Computed values

Ni3Ge2 (space group Pmma, No. 51) was studied in DFT-PBEsol, where its Debye temperature from elastic wave velocities equals 447.9 K.
Within optPBE-vdW, SrAgIn2 (space group R-3m) is found to have a Debye temperature from elastic wave velocities of 177.8 K.
Within DFT (r2SCAN), NbMo3 (space group Immm, No. 71) is found to have a Debye temperature from elastic wave velocities of 439.3 K.
Within SevenNet-0 (machine-learned potential), NaHf3O6 (space group Cm, No. 8) is found to have a Debye temperature from elastic wave velocities of 317.6 K.
Bi2InS4I (space group C2/m) was studied in DFT-PBEsol, where its Debye temperature from elastic wave velocities equals 189.1 K.
Within PET-MAD-S 1.6 (machine-learned potential), Cs4Na4Tl4Bi3Sb (space group R3m, No. 160) is found to have a Debye temperature from elastic wave velocities of 109.0 K.
In2GaP2Sb (space group Imm2) was studied in PET-OMat-S (machine-learned potential), where its Debye temperature from elastic wave velocities equals 275.2 K.
Ba3SrAu4Sn4 (space group C2/m, No. 12) was studied in PET-MAD-S 1.6 (machine-learned potential), where its Debye temperature from elastic wave velocities equals 182.0 K.
Hf2MoPtSi2 (space group Pmn21) was studied in DFT-PBEsol, where its Debye temperature from elastic wave velocities equals 359.8 K.
CdIn4P4Se (space group R3m, No. 160) was studied in DFT-PBEsol, where its Debye temperature from elastic wave velocities equals 267.7 K.
Ni2In3Sn (space group Pn-3m, No. 224) was studied in DFT-PBEsol, where its Debye temperature from elastic wave velocities equals 287.2 K.
Within DFT-PBEsol, Cs4Au2AsP (space group Amm2, No. 38) is found to have a Debye temperature from elastic wave velocities of 103.0 K, a harmonic mean of the directional hole effective masses of 0.730 m_e and a highest Γ-point phonon frequency of the simulation cell of 296.5 cm-1.
Within DFT-PBEsol, Hf2NiC (space group Cmcm, No. 63) is found to have a Debye temperature from elastic wave velocities of 372.5 K.
Within DFT (r2SCAN), LaNi2SbN (space group Cmcm, No. 63) is found to have a Debye temperature from elastic wave velocities of 343.4 K.
Sc3Ag3Te4Se2 (space group C2/m, No. 12) was studied in DFT-PBEsol, where its Debye temperature from elastic wave velocities equals 217.8 K.
Experimentally, NbC (NaCl type, Fm-3m) has a Debye temperature of 637 K (298 K, diffraction, X-ray Debye-Waller factors). Within DFT (r2SCAN), NbC (space group Amm2, No. 38) is found to have a Debye temperature from elastic wave velocities of 524.8 K.
InGaAlP3 (space group Cmc21) was studied in SevenNet-l3i5 (machine-learned potential), where its Debye temperature from elastic wave velocities equals 369.5 K.
TaTiMoAl8Ni (space group P3m1, No. 156) was studied in PET-OMat-S (machine-learned potential), where its Debye temperature from elastic wave velocities equals 490.8 K.
La4As2TeS (space group Imma) was studied in DFT-PBEsol, where its Debye temperature from elastic wave velocities equals 269.4 K.
Pt7Ag4 (space group C2/m, No. 12) was studied in DFT-PBEsol, where its Debye temperature from elastic wave velocities equals 259.9 K.
SrCa4Au2 (space group P2_1/m, No. 11) was studied in DFT-PBEsol, where its Debye temperature from elastic wave velocities equals 157.2 K.
InPd2SbBi (space group C2/m) was studied in DFT (r2SCAN), where its Debye temperature from elastic wave velocities equals 197.4 K.
Sc6SiSe5 (space group C2/m) was studied in DFT-PBEsol, where its Debye temperature from elastic wave velocities equals 390.7 K.
Ni3Pt5Si4 (space group I-42m) was studied in PET-OMat-S (machine-learned potential), where its Debye temperature from elastic wave velocities equals 268.1 K.